{"compound": "diamond cubic silicon", "system": "Re_i defect, net spin 0 μB at charge +1 and 1 μB at charge 0", "method": "DFT-r2SCAN", "remark": "such values missed their lab check", "lattice relaxation energy in charge state +1, starting from the relaxed structure of charge state 0 [eV]": 0.02, "HR factor, q = +1, starting at the q = 0 geometry": 0.71, "ħω_eff, charge state q = +1, along the +1/0 configuration coordinate [meV]": 29, "lattice relaxation energy in charge state 0, starting from the relaxed structure of charge state +1 [eV]": 0.02, "HR factor, q = 0, starting at the q = +1 geometry": 0.69, "ħω_eff, charge state q = 0, along the +1/0 configuration coordinate [meV]": 29}
{"compound": "monoclinic HfO2", "space_group": "P21/c", "system": "interstitial Hf, net spin 1 μB at charge +1 and 0 μB at charge 0, in a metastable form at charge 0", "method": "DFT-HSE06", "remark": "such values missed their lab check", "lattice relaxation energy in charge state +1, starting from the relaxed structure of charge state 0 [eV]": 0.75, "HR factor, q = +1, starting at the q = 0 geometry": 21, "ħω_eff, charge state q = +1, along the +1/0 configuration coordinate [meV]": 26, "lattice relaxation energy in charge state 0, starting from the relaxed structure of charge state +1 [eV]": 0.64, "HR factor, q = 0, starting at the q = +1 geometry": 18, "ħω_eff, charge state q = 0, along the +1/0 configuration coordinate [meV]": 24}
{"compound": "zinc-blende GaAs", "space_group": "F-43m", "system": "vacancy of Ga, net spin 3 μB at charge 0 and 2 μB at charge -1", "method": "HISS", "remark": "the spin is unsure; such values missed their lab check", "lattice relaxation energy in charge state 0, starting from the relaxed structure of charge state -1 [eV]": 0.24, "HR factor, q = 0, starting at the q = -1 geometry": 24, "ħω_eff, charge state q = 0, along the 0/-1 configuration coordinate [meV]": 10, "lattice relaxation energy in charge state -1, starting from the relaxed structure of charge state 0 [eV]": 0.37, "HR factor, q = -1, starting at the q = 0 geometry": 28, "ħω_eff, charge state q = -1, along the 0/-1 configuration coordinate [meV]": 13}
{"compound": "β-Si3N4", "space_group": "P63/m", "system": "interstitial Si, net spin 0 μB at charge 0 and 1 μB at charge -1", "method": "DFT-r2SCAN", "remark": "the spin is unsure; a lower electronic state was found; such values missed their lab check", "lattice relaxation energy in charge state 0, starting from the relaxed structure of charge state -1 [eV]": 1.24, "lattice relaxation energy in charge state -1, starting from the relaxed structure of charge state 0 [eV]": 1.45}
{"compound": "4H-silicon carbide", "system": "Fe_i defect, net spin 2 μB at charge 0 and 1 μB at charge -1", "method": "DFT-r2SCAN", "remark": "such values missed their lab check", "lattice relaxation energy in charge state 0, starting from the relaxed structure of charge state -1 [eV]": 0.38, "HR factor, q = 0, starting at the q = -1 geometry": 8.3, "ħω_eff, charge state q = 0, along the 0/-1 configuration coordinate [meV]": 39, "lattice relaxation energy in charge state -1, starting from the relaxed structure of charge state 0 [eV]": 0.39, "HR factor, q = -1, starting at the q = 0 geometry": 8.3, "ħω_eff, charge state q = -1, along the 0/-1 configuration coordinate [meV]": 39}
{"compound": "wurtzite gallium nitride", "system": "(As_N–V_Ga) defect complex, net spin 1 μB at charge -2 and 0 μB at charge -3", "method": "DFT-HSE06", "remark": "such values missed their lab check", "lattice relaxation energy in charge state -2, starting from the relaxed structure of charge state -3 [eV]": 0.49, "HR factor, q = -2, starting at the q = -3 geometry": 13, "ħω_eff, charge state q = -2, along the -2/-3 configuration coordinate [meV]": 31, "lattice relaxation energy in charge state -3, starting from the relaxed structure of charge state -2 [eV]": 0.50, "HR factor, q = -3, starting at the q = -2 geometry": 14, "ħω_eff, charge state q = -3, along the -2/-3 configuration coordinate [meV]": 30}
{"compound": "alpha-quartz silica", "system": "(Ga_Si–H_i) defect complex, net spin 0 μB at charge 0 and 1 μB at charge -1", "method": "DFT-HSE06", "remark": "it has rearranged away from the named sites; one charge is never the lowest (negative U); from an extrapolated curve; such values missed their lab check", "lattice relaxation energy in charge state -1, starting from the relaxed structure of charge state 0 [eV]": 2.81}
{"compound": "alpha-alumina", "system": "Ru_Al defect, net spin 1 μB at charge 0 and 0 μB at charge -1", "method": "DFT-HSE06", "remark": "such values missed their lab check", "lattice relaxation energy in charge state 0, starting from the relaxed structure of charge state -1 [eV]": 1.09, "HR factor, q = 0, starting at the q = -1 geometry": 13, "ħω_eff, charge state q = 0, along the 0/-1 configuration coordinate [meV]": 75, "lattice relaxation energy in charge state -1, starting from the relaxed structure of charge state 0 [eV]": 1.07, "HR factor, q = -1, starting at the q = 0 geometry": 13, "ħω_eff, charge state q = -1, along the 0/-1 configuration coordinate [meV]": 73}
{"compound": "IGZO", "space_group": "P2/m, no. 10", "system": "Ag_Ga defect, with its cations ordered, net spin 1 μB at charge -1 and 0 μB at charge -2", "method": "DFT-HSE06", "remark": "such values missed their lab check", "lattice relaxation energy in charge state -1, starting from the relaxed structure of charge state -2 [eV]": 1.23, "HR factor, q = -1, starting at the q = -2 geometry": 35, "ħω_eff, charge state q = -1, along the -1/-2 configuration coordinate [meV]": 31, "lattice relaxation energy in charge state -2, starting from the relaxed structure of charge state -1 [eV]": 1.15, "HR factor, q = -2, starting at the q = -1 geometry": 43, "ħω_eff, charge state q = -2, along the -1/-2 configuration coordinate [meV]": 23}
{"compound": "monoclinic gallium oxide", "system": "Cu_Ga defect, on the Ga site with 6 O neighbours at a mean 2.00 Å, net spin 3 μB at charge +1 and 2 μB at charge 0", "method": "HISS", "remark": "such values missed their lab check", "lattice relaxation energy in charge state +1, starting from the relaxed structure of charge state 0 [eV]": 1.10, "HR factor, q = +1, starting at the q = 0 geometry": 28, "ħω_eff, charge state q = +1, along the +1/0 configuration coordinate [meV]": 33, "lattice relaxation energy in charge state 0, starting from the relaxed structure of charge state +1 [eV]": 1.32, "HR factor, q = 0, starting at the q = +1 geometry": 30, "ħω_eff, charge state q = 0, along the +1/0 configuration coordinate [meV]": 38}